Simulation summary

Se_S point defect in unsupported puckered 2D SnS | HSE | most stable charge with Fermi level in mid gap: 0.00 e | only stable charge: 0.00 e
O on N's site beside O on N's site in free-standing monolayer h-BN | r2SCAN+rVV10 | most stable charge with Fermi level in mid gap: 0.00 e
Ga on Mo's site in free-standing monolayer 2H-MoTe2 | dielectric-dependent range-separated hybrid r2SCAN | most stable charge with Fermi level in mid gap: 0.00 e | highest stable charge: 1 e | lowest stable charge: -2 e
CO at the S site of a free-standing CdI2-type (1T) SnS$_2$ monolayer | rev-vdW-DF2 | most stable charge with Fermi level in mid gap: 0.00 e
free-standing single layer of 1T-SnSe$_2$ with one adsorbed platinum atom | HSE | most stable charge with Fermi level in mid gap: 0.00 e | highest stable charge: 2 e | lowest stable charge: 0.00 e
substitutional Ru on the W site with an adjacent H adatom in freestanding single-layer 2H-WSe$_2$ | rev-vdW-DF2 | most stable charge with Fermi level in mid gap: 0.00 e
W interstitial inside the layer of free-standing monolayer 2H-MoS$_2$ | HSE | most stable charge with Fermi level in mid gap: 0.00 e | highest stable charge: 1 e | lowest stable charge: 0.00 e
Lu_W point defect in suspended monolayer 2H-WS$_2$ | HSE (remark: a further charge may be stable) | most stable charge with Fermi level in mid gap: -1 e | highest stable charge: 0.00 e | lowest stable charge: -2 e